Simulation summary

Ta2C(0001)/GdAlO3(110) was studied in r2SCAN+rVV10, where its shortest interatomic distance across the interface equals 2.10 Å and its interface dipole equals 1.85 eV.

Within r2SCAN+rVV10, I4/mcm Zr2Ni(101) on Pnma LaBO3(101) is found to have a shortest interatomic distance across the interface of 2.16 Å and an interface dipole of 1.72 eV.

Within r2SCAN+rVV10, CaTi2O4(001)/KNdTe2(10-14) is found to have a shortest interatomic distance across the interface of 2.30 Å and an interface dipole of -0.43 eV.

TaC(100)/SrP(10-10) was studied in r2SCAN+rVV10, where its shortest interatomic distance across the interface equals 2.66 Å and its interface dipole equals 1.27 eV.

Nb3B4(001)/TiO2(100) (P42/mnm) was studied in r2SCAN+rVV10, where its shortest interatomic distance across the interface equals 1.99 Å and its interface dipole equals -1.29 eV.

Within r2SCAN+rVV10, NbAu2(11-20)/PbS(100) is found to have a shortest interatomic distance across the interface of 2.39 Å and an interface dipole of 0.80 eV.

TaNi3(001)/SnSe(010) (Cmcm) was studied in r2SCAN+rVV10, where its shortest interatomic distance across the interface equals 2.40 Å and its interface dipole equals 1.00 eV.

Within r2SCAN+rVV10, TiSi2(010) (Cmcm)/VFeSb(100) is found to have a shortest interatomic distance across the interface of 2.24 Å and an interface dipole of 1.61 eV.

Within r2SCAN+rVV10, Ti8C5(0001)/rhombohedral MoS2(0001) is found to have a shortest interatomic distance across the interface of 2.43 Å and an interface dipole of -0.34 eV.

Within r2SCAN+rVV10, I4/m Ti5Te4(110) on Pnma SnS(100) is found to have a shortest interatomic distance across the interface of 2.62 Å and an interface dipole of 0.15 eV.

P6/mmm TaB2(10-12) on P4mm BaTiO3(100) was studied in r2SCAN+rVV10, where its shortest interatomic distance across the interface equals 1.98 Å and its interface dipole equals -0.23 eV.

Ru(0001)/Mg2Ge(111) was studied in r2SCAN+rVV10, where its shortest interatomic distance across the interface equals 2.68 Å and its interface dipole equals 2.49 eV.